gas-phase dissociative ionization e⁻ + SbH2(NHtBu) → SbH2⁺ + NHtBu + 2 e⁻ by PBE0-D3(BJ)//ωB97X-D3(BJ) (remark: not checked against measurements) → thermochemical reaction threshold ΔE(0 K) 10.98 eV
polar orthorhombic (Pca21) HfO2 with Al on 12.5% of the cation sites and W on 6.25% of the cation sites, stress-free, one quasi-random Hf26Al4W2O64 cell, uniform polarization reversal with oxygen crossing the cation planes, through Pbcm by r2SCAN+rVV10 (remark: not checked against measurements) → activation barrier for ferroelectric switching 171.3 meV per formula unit, ΔE between final and initial polarization states, E_final − E_initial, with dopants kept on their original sites 0.3 meV per formula unit, spontaneous polarisation along c, taken as half the switched charge 81.6 μC/cm²
gaseous RuH(iPr-amd)(CO)2, name: dicarbonyl(N,N'-diisopropylacetamidinato)hydridoruthenium by ωB97M-V//ωB97X-D3(BJ) → Ru 4d weight in the excess-electron MO of the relaxed anion 40 %, C 2p weight in the excess-electron MO of the relaxed anion 22 %, C 2s weight in the excess-electron MO of the relaxed anion 14 %, O 2p weight in the excess-electron MO of the relaxed anion 8 %, added-electron orbital character not attributable to occupied free-atom shells (geometry-optimized anion) 11 %, root-mean-square radius of the excess electron's orbital at the optimized anion geometry 1.9 Å
Pca2₁ ZrO₂ with 6.25% Sn on the cation sites, Zr₃₀Sn₂O₆₄ SQS (one configuration), (111) film strained biaxially by +2%, collective polarization reversal, anions crossing the cation planes, Pbcm-mediated by DFT-PBEsol (remark: not checked against measurements) → activation barrier for ferroelectric switching 158.6 meV per formula unit, ΔE between final and initial polarization states, E_final − E_initial, with dopants kept on their original sites 5.3 meV per formula unit, spontaneous polarisation along c, taken as half the switched charge 73.4 μC/cm²